DFT results

the Cr-Re compound Cr₅Re₂ [No. 139] was studied in revTPSS (remark: doubtful: it includes the strain energy of another functional's geometry), where its E_f equals 0.06 eV atom⁻¹.